Calculated properties

crystal	symmetry	theory	minimum direct band gap (QSGW) [eV]
MgSe4Zn3	No. 121	QSGW	3.73
GaHgSbTe	No. 31	QSGW	0.52
BiInO4	No. 65	QSGW	1.88
BiMg3Sb	No. 156	QSGW	1.34
Al3GaSb4	No. 215	QSGW	1.66